{"compound": "a-In-Zn-O (cation ratio In:Zn = 1:2)", "system": "O atom (bonded to 2 In and 3 Zn; 3.88 Å from the defect) at interstitial H (charge -1; as a hydroxyl; nearest metals In at 2.6 Å, Zn at 2.7 Å, In at 2.8 Å, Zn at 2.8 Å and Zn at 2.9 Å)", "method": "r2SCAN", "remark": "not checked against measurements; a learned potential made the glass; metals trap two of the electrons, and in HSE06 such forms are almost never as stable as charge +1; includes a lasting rearrangement of the glass; without the cell's charged background, about 0.2 eV higher per unit of positive charge; with the core hole its sign may differ", "O 1s BE shift (initial state only) vs. mean O BE of the defect-free film [eV]": 0.58, "initial-state O 1s core-level binding energy shift relative to the same atom in the defect-free structure [eV]": -0.06}
{"compound": "gaseous RuCpCl(CO)⁻", "system": "doublet, anion of: carbonylchloro(cyclopentadienyl)ruthenium", "method": "ωB97X-D3(BJ)", "Hirshfeld partial charge on ruthenium [e]": 0.20, "Hirshfeld charge on the Cp ligand [e]": -0.42, "Hirshfeld partial charge on chlorine [e]": -0.47, "Hirshfeld charge of the carbonyl ligand [e]": -0.31, "Hirshfeld spin on Ru": 0.76, "Hirshfeld spin population of the cyclopentadienyl (Cp) group": 0.12}
{"compound": "zinc- and titanium-codoped wurtzite Al0.67Sc0.33N, with 2.08% and 2.08% of cation sites occupied, respectively", "system": "0 GPa, Al30Sc16TiZnN48 quasirandom supercell, single configuration, one polar domain", "method": "PBEsol", "remark": "the same calculation in r2SCAN+rVV10 missed its lab check", "piezoelectric tensor component d33 [pm/V]": 34.3, "piezoelectric tensor component d31 [pm/V]": -12.0, "piezoelectric tensor component d15 [pm/V]": -2.5, "effective piezoelectric coefficient d33,f of a clamped film along c [pm/V]": 16.20}
{"compound": "CHCCHC(a) → 2 CHC(a) over Ru(10-15)", "method": "rev-vdW-DF2", "remark": "this method missed its lab check", "transition-state energy relative to the adsorbed reactant [eV]": 0.98}
{"compound": "amorphous In-Ga-Zn oxide (In:Ga:Zn = 3:1:1)", "system": "O atom (bonded to 2 In and 2 Ga; 3.41 Å from the defect) at interstitial H (charge +1; as a hydroxyl; nearest metals Ga at 2.5 Å, Zn at 2.6 Å, In at 2.7 Å, In at 2.9 Å and In at 3.1 Å)", "method": "r2SCAN", "remark": "not checked against measurements; a learned potential made the glass; without the cell's charged background, about 0.2 eV higher per unit of positive charge; with the core hole its sign may differ", "O 1s BE shift (initial state only) vs. mean O BE of the defect-free film [eV]": 0.64, "initial-state O 1s core-level binding energy shift relative to the same atom in the defect-free structure [eV]": 0.10}
{"compound": "S substituting for Si at the coincidence interface of B20 CoSi(001) with Ru(0001)", "system": "one solute per 0.96 nm² of interface, lattice-matched at 5:15 surface cells with a 11.6° twist, mismatch strain of 2.5% and -1.4% taken up by Ru", "method": "RPBE", "remark": "the same calculation in r2SCAN missed its lab check; an idealized interface, with no sites tried inside the Ru; the interface was relaxed in a higher electronic state; the host has moments that may be an artifact; the conductor would break within itself first", "change in ideal work of separation per segregant atom, Rice-Wang thermodynamic model, segregant on the Ru fracture surface (negative if embrittling) [eV]": -1.43}
{"compound": "the gas-phase dissociative ionization e⁻ + RuO2H2 → Ru(O)H2 + O⁺ + 2 e⁻", "method": "CCSD(T)//ωB97X-D3(BJ)", "remark": "not checked against measurements; some of this molecule's thresholds have a large triples correction", "thermodynamic threshold energy at 0 K [eV]": 19.17}
{"compound": "anatase TiO2 co-doped with 1 Lu and 1 Ta on Ti sites per 8 formula units", "system": "energetically preferred among sampled configurations, mechanically free, P2 structure", "method": "r²SCAN+rVV10", "remark": "not checked against measurements; its symmetry isn't settled; 4f levels left out", "fraction of O character at the top of the valence band": 0.96, "normalised weight w_Ti at the conduction band edge": 0.97}
{"compound": "gas-phase reaction SbMe3 + HF → SbMe2F + CH4", "method": "transition-state theory on r²SCAN-D4//PBE0-D3(BJ)", "remark": "not checked against measurements; the barrier from the reactants' complex may be much higher", "log10 k_eff (s⁻¹) per molecule at 100 Pa co-reactant pressure and 200 °C": -8.6, "log10 k_eff (s⁻¹) per molecule at 100 Pa co-reactant pressure and 300 °C": -6.5, "log10 k_eff (s⁻¹) per molecule at 100 Pa co-reactant pressure and 400 °C": -5.0}
{"compound": "the reaction CHNH* → CNH* + H* on Sc/Si-terminated ScSi(010) (axes c < a < b)", "method": "RPBE//rev-vdW-DF2", "transition-state energy relative to the adsorbed reactant [eV]": 0.90}
{"compound": "gas-phase dissociative ionization e⁻ + CoCp → Co + Cp⁺ + 2 e⁻", "method": "r²SCAN-D4//ωB97X-D3(BJ)", "remark": "not checked against measurements", "thermodynamic threshold energy at 0 K [eV]": 11.06}
{"compound": "a-SiO2 (1 OH per 6 Si, Si36O75H6 supercell)", "system": "reaction Si-OH + H2O → Si-OH + H2O of one molecule with one Si-OH bond, local environment of one typical 1.62 Å bond: 4 O around the attacked Si, 1 H and 1 Si on the leaving O, whose remaining bond makes 118° with that bond", "method": "r²SCAN+rVV10", "remark": "this method missed its lab check on reaction energies; the glass is a bond-switching model; an exchange, so it measures only a rearrangement of the glass", "change in Gibbs free energy for reaction plus byproduct release to the gas at 1 bar per gaseous species and 25 °C [eV]": 0.00, "change in Gibbs free energy for reaction plus byproduct release to the gas at 1 bar per gaseous species and 400 °C [eV]": -0.01, "change in Gibbs free energy for reaction plus byproduct release to the gas at 1 bar per gaseous species and 900 °C [eV]": -0.01}
{"compound": "attack of OH⁻ in water that breaks the Si-Si dimer bond (Si(OH)-Si) of a nine-atom Si(100) cage capped with H (a silicon cluster model)", "system": "1 M etchant, +3 explicit H2O, direct reaction, no adduct formed", "method": "ωB97M-V/SMD//B3LYP-D4", "remark": "this method missed its lab check; a lower path may exist", "Gibbs free energy of activation ΔG‡ at 25 °C for the greatest climb from the reactants or any previously reached minimum [kJ/mol]": 65.6, "lg(k/s⁻¹) per bond from Eyring theory at 25 °C and c(etchant) = 1 mol/L": 1.3, "log_10 of the per-bond second-order Eyring rate constant (M⁻¹ s⁻¹) at 25 °C in the dilute limit": 4.7}
{"compound": "gaseous Nb(O)H", "system": "name: hydridooxoniobium", "method": "ωB97M-V//ωB97X-D3(BJ)", "remark": "not checked against measurements", "VIE [eV]": 7.62, "adiabatic IP [eV]": 7.54}
{"compound": "elementary step SiHN(CH3)2* + * → SiN(CH3)2* + H* on Mo(110)", "method": "rev-vdW-DF2", "remark": "not checked against measurements", "energy change of the surface reaction, each species adsorbed on its own [eV]": -0.39}
{"compound": "hydrogen interstitial in melt-quenched amorphous InGaZnO4 (270 K/ps)", "method": "HSE06", "remark": "a learned potential made the glass; not checked against measurements; some of its traps are shallow in r2SCAN, and may ionise in a larger cell", "s.d. over sites of ΔE(hydride → OH next to two trapped electrons) for q = -1 [eV]": 0.41}